Computed values

1T-HfTe2 (P-3m1), Fe substituting for Hf, 1 in 9 by r²SCAN => density of states within about 0.4 eV of the Fermi level 0.261 states/eV per atom, spin polarisation near the Fermi level 9.84 %, net spin moment of the cell 4.839 μB, largest spin moment on one atom 3.674 μB
Ti5Ge2Sb (I4/mcm), neutral Ti interstitial, 32-atom cell by HSE => density of states within about 0.4 eV of the Fermi level 0.619 states/eV per atom
Ta3W4Cr (P4/mmm), Mo substituting for Cr, 1 in 4 by rMS-RPBEl => density of states within about 0.4 eV of the Fermi level 0.549 states/eV per atom
Hf₃Ti₂C₂N₃ (R-3m, no. 166), neutral carbon vacancy (VC), 40-atom cell by r²SCAN => density of states within about 0.4 eV of the Fermi level 0.310 states/eV per atom
L12 Ag₃In by BLYP (remark: doubtful) => density of states within about 0.4 eV of the Fermi level 0.330 states/eV per atom
Y₄Sb₃S (Cmmm, no. 65), neutral yttrium self-interstitial (Yᵢ), 32-atom cell by HSE12 => density of states within about 0.4 eV of the Fermi level 0.263 states/eV per atom
Ti3Rh2In3 (P-62m), Nb substituting for Ti, 1 in 9 by vdW-DF-cx => density of states within about 0.4 eV of the Fermi level 0.689 states/eV per atom
Fe-Co-Ni compound FeCo₂Ni (P3m1, no. 156) by GGA-PBEsol (remark: doubtful) => density of states within about 0.4 eV of the Fermi level 1.194 states/eV per atom, spin polarisation near the Fermi level -29.91 %, largest spin moment on one atom 2.235 μB
CsCl-type IrAl, antimony substituting for aluminum (SbAl), 1 in 16 by optB88-vdW => density of states within about 0.4 eV of the Fermi level 0.547 states/eV per atom
Ti3Pt (Pm-3n), Ga substituting for Ti, 1 in 24 by MS1 => density of states within about 0.4 eV of the Fermi level 1.097 states/eV per atom
NiSeS (P2₁3, no. 198), palladium substituting for nickel (PdNi), 1 in 8 by GGA-PBEsol => density of states within about 0.4 eV of the Fermi level 0.646 states/eV per atom
Ta-V-Rh compound Ta₃V₃Rh₂ (R32, no. 155), neutral tantalum vacancy (Vac_Ta), 32-atom cell by N12 => density of states within about 0.4 eV of the Fermi level 1.042 states/eV per atom
beta-NiMn, rhodium substituting for nickel (RhNi), 1 in 16 by r²SCAN => density of states within about 0.4 eV of the Fermi level 0.445 states/eV per atom, spin polarisation near the Fermi level -27.98 %, net spin moment of the cell 76.25 μB, largest spin moment on one atom 3.865 μB
V-Pd-Cu compound V₃PdCu (I4mm, no. 107), neutral palladium vacancy (Vac_Pd), 25-atom cell by LDA (VWN) => density of states within about 0.4 eV of the Fermi level 0.953 states/eV per atom
Ti-Nb-Mo-Pb compound Ti₄Nb₄Mo₇Pb (Immm, no. 71), close pair by GGA-PBEsol => density of states within about 0.4 eV of the Fermi level 0.958 states/eV per atom
Pd-Cu-Zn compound PdCuZn₂ (P4/mmm, no. 123), neutral palladium vacancy (VPd), 32-atom cell by N12-SX => density of states within about 0.4 eV of the Fermi level 0.254 states/eV per atom
VMoPd (P4/nmm) by LDA => density of states within about 0.4 eV of the Fermi level 0.998 states/eV per atom
2H-NbS2 (P63/mmc), Ce substituting for Nb, 5.56% Ce by mTASK (remark: doubtful: the cells may differ in a second way, such as a distortion that only some of them made, so their differences needn't come from the stated change) => density of states within about 0.4 eV of the Fermi level 0.530 states/eV per atom
Ba2In5Al3 (P-4m2) by TM => density of states within about 0.4 eV of the Fermi level 0.309 states/eV per atom
Sr-Ag-Ga compound SrAg₃Ga₉ (P-1, no. 2) by GGA-PBEsol => density of states within about 0.4 eV of the Fermi level 0.344 states/eV per atom
Fe-Co-Al compound FeCoAl₁₂ (Amm2, no. 38) by LAK => density of states within about 0.4 eV of the Fermi level 0.344 states/eV per atom
Sc-Zr-Ni-Al compound ScZrNi₄Al₂ (P-6m2, no. 187), gallium substituting for aluminum (GaAl), 25% Ga by r²SCAN (remark: doubtful: differences from other cells or methods may come from unequal k-meshes, smearings or other settings) => density of states within about 0.4 eV of the Fermi level 0.616 states/eV per atom
Co-Cu-Al compound Co₂Cu₂Al (R-3m, no. 166), gallium substituting for aluminum (GaAl), 1 in 7 by GGA-PBEsol (remark: doubtful: the cells may be in different spin or electronic states, so their differences needn't come from the stated change) => density of states within about 0.4 eV of the Fermi level 0.908 states/eV per atom, net spin moment of the cell 12.41 μB
ordered AlP₀.₅As₀.₅ (R-3m, no. 166), neutral arsenic antisite on the aluminum site (AsAl) (next to 6 As), 32-atom cell by HSE12s => density of states within about 0.4 eV of the Fermi level 0.230 states/eV per atom